Calculated properties

When Ti4Re3Al (space group Pmmm) is calculated with DFT-r2SCAN, the shear modulus is 79 GPa and the tensile modulus is 211 GPa.

We ran an optimally tuned hybrid with spin-orbit coupling on Sr3Al2As4 (space group C2/c) and found that its calculated electronic band gap is 2.0 eV.

When FeSb4 (space group #12) is calculated with Boltzmann equation in r2SCAN (remark: without scattering by electrons or spins; metallic, and in good metals electrons carry most of the heat; the lattice part leaves out scattering by electrons, so may be too high), the ratio of largest to smallest principal lattice thermal conductivity at room temperature from the phonon Boltzmann equation at the r²SCAN level is 1.43, the smallest principal value of the lattice thermal conductivity tensor at room temperature from the Boltzmann transport equation with r²SCAN is 5.66 W m⁻¹ K⁻¹ and the r²SCAN-calculated mean κ_ph at room temperature is 6.99 W m⁻¹ K⁻¹.

When AsInTeZn (space group #24) is calculated with DD-RSH-CAM with spin-orbit coupling, the calculated lowest direct band-to-band transition energy minus band gap in DD-RSH-CAM is 0.00 eV.

When LaMoO4 (space group C2/c) is calculated with HSE06, with a core hole and no reference, the average O 1s binding energy (HSE06, core hole) is 528.82 eV.

When Zr2Co2Zn (space group Immm) is calculated with DFT-r2SCAN, the maximum local moment m_max is 0.93 μB, the magnetisation μ_0M is 0.00 T, the modulus of the electron spin polarization P(E_F) is 0.00 % and the energy change from FM to the most stable non-FM ordering is -7 meV per magnetic atom.

When Ga4MgMnSe8 (space group #81) is calculated with r2SCAN+rVV10, the bulk modulus B is 41 GPa.

We ran r2SCAN+rVV10, harmonic on La4Te3Zn (space group #65) and found that its r2SCAN rms vibrational amplitude of Zn per Cartesian direction at 298 K is 0.116 Å.

We ran DFT-r2SCAN on orthorhombic Cu2GeSe3 and found that its bulk modulus B is 68 GPa.

When CaSTeZn (space group #160) is calculated with r2SCAN+rVV10, the volume per atom is 30 Å^3/atom.

We ran strained cells' levels (r2SCAN, without spin-orbit coupling) on InSnTe3 (space group #148) (temperature: 900, bands: hse06, carriers: electrons, doping: 19) and found that its deformation potential constant E_1 for electrons is 4.3 eV.

We ran r2SCAN+rVV10 on SbScTe3 (space group #62) and found that its formation energy from the elements is -0.8 eV atom⁻¹.

We ran DFT-HSE06 on AlCu2InO4 (space group #164) and found that its calculated E_g (direct) is 3.38 eV.

When the CdSeTeZn(01-18) surface (space group #160) is calculated with DFT-r2SCAN, the specific surface energy is 0.3 J/m².

When 2H-MoTe2 is calculated with G₀W₀@r2SCAN (with r2SCAN's spin-orbit coupling added), the minimum vertical band gap from one-shot GW with spin-orbit coupling is 1.21 eV and the calculated difference between the direct and fundamental band gaps (G0W0+SOC) is 0.16 eV.

When AlInS4Zn (space group #82) (temperature: 300) is calculated with DFT-HSE06, the κ_ph at room temperature along the most thermally conductive direction, from the BTE at the HSE06 level is 12.03 W m⁻¹ K⁻¹, the isotropic average of κ_l at room temperature in the absence of isotopic disorder (HSE06 Boltzmann transport calculation) is 11.09 W m⁻¹ K⁻¹, the fractional four-phonon scattering rate Γ_4/Γ_tot of heat-carrying phonons at room temperature from the HSE06 Boltzmann transport equation (BTE) is 9.0 %, the cutoff MFP giving half of the total lattice thermal conductivity at room temperature by the BTE with the HSE06 hybrid functional is 175.5 nm, the HSE06 lattice thermal conductivity in the a direction at room temperature from the phonon BTE is 10.42 W m⁻¹ K⁻¹ and the κ_L along b at room temperature (BTE, HSE06) is 10.42 W m⁻¹ K⁻¹.

We ran r2SCAN+U on RbNa2VO4 (space group P21/m) and found that its formation energy from the elements is -2.3 eV atom⁻¹.

When mullite-type Bi2Fe4O9 is calculated with r2SCAN+U, the shear modulus is 45 GPa and the tensile modulus is 116 GPa.

When MgBi2 (space group Fd-3m) is calculated with r2SCAN+rVV10, the intraband plasma frequency for a-axis polarisation is 6.38 eV, the Drude plasma frequency for E ∥ b is 6.38 eV, the plasma frequency ω_p along c is 6.38 eV and the max. eigenvalue of the ω_p tensor is 6.38 eV.

When the β-Ga2Se3(010) surface (space group #9) is calculated with r2SCAN+rVV10, the specific surface energy is 0.5 J/m².

We ran DFT-HSE06 on Ag2CdSe3SiTe (space group #7) and found that its calculated electronic band gap is 1.7 eV.

When the (100) surface of Cu3In (space group Pmmn) is calculated with DFT-r2SCAN, the work function Φ is 4.6 eV.

We ran r2SCAN's bands fitted to HSE06's (with spin-orbit coupling) on In2AlP3 (space group I-4m2) and found that its HSE06+SOC band gap of the bands used is 2.07 eV.

When FeMnO6Y2 (space group #14) is calculated with DFT-HSE06 (remark: without scattering by spins, k-mesh untested), the HSE06 lattice thermal conductivity in the a direction at room temperature from the phonon BTE is 3.74 W m⁻¹ K⁻¹, the κ_L along b at room temperature (BTE, HSE06) is 3.20 W m⁻¹ K⁻¹, the HSE06 lattice thermal conductivity κ_lat in the c direction at room temperature from the phonon Boltzmann equation is 4.42 W m⁻¹ K⁻¹, the isotropic average of κ_l at room temperature in the absence of isotopic disorder (HSE06 Boltzmann transport calculation) is 3.75 W m⁻¹ K⁻¹ and the κ_ph at room temperature along the most thermally conductive direction, from the BTE at the HSE06 level is 4.45 W m⁻¹ K⁻¹.